1. CdZn3Se3Te (R3m): r2SCAN+D3(BJ)-ATM (remark: doubtful) mean high-frequency relative permittivity 6.870, static refractive index n(0) averaged over directions 2.621
2. In4KI5 (I4/m, tetragonal): HSE06 theoretical smallest valence-to-conduction band gap at the same k-point 2.240 eV, hole conductivity effective mass (directional harmonic mean) 0.469 m_0
3. NiFe2Mn2 (I4mm, tetragonal), -0.5% uniaxial strain along [001]: r2SCAN+rVV10 density of electronic states g(E) within roughly 0.2 eV on either side of the Fermi level 0.586 states/eV per atom, spin polarization around the Fermi energy -52.12 %, highest spin moment of any atom 3.854 μB
4. ordered Al0.75Ga0.25O (P1, triclinic): PBEsol min. optical phonon freq. at Γ (imag. as negative) 138.9 cm^-1, mean high-frequency relative permittivity 4.277, static refractive index n(0) averaged over directions 2.068
5. W2Se3Te (P3m1), -1.5% biaxial strain in the (0001) plane: GW (G0W0@PBEsol) theoretical electronic band gap 1.24 eV
6. Ga2ZnAuSr (I-4m2, tetragonal): vdW-DF-cx V/N 20.5 A^3/atom
7. Ba4GeP (P4/mmm): PBEsol basal-plane resistivity scaling figure of merit (ρ0λ) 33.39 10⁻¹⁶ Ω m², out-of-plane (c-axis) ρλ product 34.44 10⁻¹⁶ Ω m², Hill-averaged Poisson ratio 0.338, longitudinal wave speed cL in a polycrystal 2.924 km s⁻¹, polycrystalline transverse sound velocity 1.448 km s⁻¹, Debye temperature (elastic) 143.7 K
8. Cr7Ir (I4/mmm): LDA (remark: doubtful: the run may have ended in a false, metastable or unconverged electronic or spin state) magnetic moment per atom 0.00 μB per atom
9. Lu5Co4Cu (P4/mmm): r2SCAN magnetic moment per atom 0.22 μB per atom
10. ordered Hf0.75Zr0.25VSn (Amm2, orthorhombic): PBEsol+DMFT theoretical electronic band gap 0.00 eV
11. WNiB2 (Pm, monoclinic): HISS density of electronic states g(E) within roughly 0.4 eV on either side of the Fermi level 0.258 states/eV per atom, ω_max(Γ) of the simulation cell 773.7 cm^-1
12. Pd5ZnSe (P4/mmm): vdW-DF3-opt1 theoretical electronic band gap 0.00 eV
13. La3SbAs2 (Immm): HSE06 min. optical phonon freq. at Γ (imag. as negative) 77.00 cm^-1
14. Zr2Ta3TiN6 (R32, rhombohedral): r2SCAN ρab (phonon-limited, 300 K) 59.59 μΩ cm, c-axis ρe-ph at 300 K 22.45 μΩ cm, e-ph coupling constant 0.613, electron MFP at 300 K 3.976 nm
15. MoZrHf2Si2 (Fmm2, orthorhombic): optB86b-vdW theoretical electronic band gap 0.00 eV
16. Zn4BeTe5 (R3m, rhombohedral): PET-OMAD-S (machine-learned potential) (remark: without LO-TO splitting) ω_max(Γ) 468 cm^-1